First-principles data

r2SCAN+rVV10 gives P-3m1 Ag2F(01-11) on I-4 ZnIn2Te4(001), fit 2 (remark: this method failed a lab check: work of separation) an ideal work of separation (W_sep) of 0.917 J m-2.
r2SCAN+rVV10 predicts that a TmMg(100) (Pm-3m)/strontium cyanamide (01-12) (R-3m) junction has a minimum atom–atom distance between film and substrate of 2.31 Å and an interface dipole Δ of 1.77 eV.
PBEsol predicts that the scandium lead oxide Sc4Pb2O (No. 139) has a compression modulus of 85 GPa.
r2SCAN+rVV10 predicts that a silver indium sulfide (110) (I-42d)/barium stannate (110) (Pm-3m) junction has an ideal work of separation (W_sep) of 1.47 J m-2, a minimum atom–atom distance between film and substrate of 2.19 Å and an interface dipole Δ of 0.708 eV.
r2SCAN+rVV10 predicts that a ZnO2H2(010) (P212121)/tungsten diselenide (0001) (P63/mmc) junction has an ideal work of separation (W_sep) of 0.323 J m-2, a minimum atom–atom distance between film and substrate of 2.69 Å and an interface dipole Δ of 0.646 eV.
r2SCAN+rVV10 with HSE06 band edges gives single-layer platinum disulfide contacted by graphite (remark: this method failed a lab check: a barrier's change between two contacts, against spectra) an electron barrier height of 0.456 eV and a hole barrier height of 2.19 eV.
r2SCAN gives magnesium/indium phosphide (001) an energy per unit interface area of -0.357 J m-2.
r2SCAN+rVV10 with HSE06 band edges predicts that the 2D heterostructure aluminum oxychloride/tin monosulfide (remark: this method failed a lab check: barrier for holes) has a VBO (bottom layer − the top layer) of 3.87 eV.
r2SCAN+rVV10 gives a titanium monosilicide (210) (Pnma)/MgCu2(100) (Fd-3m) junction an ideal work of separation (W_sep) of 2.69 J m-2, a minimum atom–atom distance between film and substrate of 2.39 Å and a contact potential difference (CPD) of 0.165 eV.
r2SCAN with HSE06 band edges predicts that LaSi2 on InGaP2(001) (remark: this method failed a lab check: a barrier's change between two contacts on one III–V crystal; this method failed a lab check: a barrier's change between two nitrides or other such compounds on Si or Ge) has an electron barrier height of 0.763 eV and a hole barrier height of 0.971 eV.
r2SCAN+rVV10 gives a titanium monosilicide (110) (Pnma)/Ti3InN(110) (Pm-3m) junction an ideal work of separation (W_sep) of 3.93 J m-2, a minimum atom–atom distance between film and substrate of 2.49 Å and a contact potential difference (CPD) of 0.620 eV.
r2SCAN+rVV10 predicts that a PdCu3(110) (Pm-3m)/copper(110) (Fm-3m) junction, fit 3 has an ideal work of separation (W_sep) of 4.32 J m-2, a minimum atom–atom distance between film and substrate of 2.54 Å and a contact potential difference (CPD) of -0.176 eV.
r2SCAN+rVV10 gives a zinc selenide (110) (F-43m)/LaCuO2(01-12) (R-3m) junction, fit 2 an ideal work of separation (W_sep) of 0.550 J m-2, a minimum atom–atom distance between film and substrate of 1.95 Å and an interface dipole Δ of 0.952 eV.
r2SCAN+rVV10 with HSE06 band edges predicts that the rubidium hydride (110) (Fm-3m)/cadmium tin phosphide (110) (I-42d) interface, fit 2 has a VBO (film − the substrate) of -1.66 eV and a CBO (film − the substrate) of 1.04 eV.
HSE06 + SOC predicts that an AlGaN (Al content 56.25%)/gallium nitride heterostructure on a (0001) GaN substrate (remark: this method failed a lab check: barrier for holes) has a VBO (first layer − the second layer) of -0.347 eV.
a dielectric-dependent hybrid + SOC gives β-Al1.25Ga0.75O3/β-Al1.5Ga0.5O3 on β-Al0.5Ga1.5O3(001) (remark: this method failed a lab check: barrier for holes) a VBO (first layer − the second layer) of 0.0996 eV.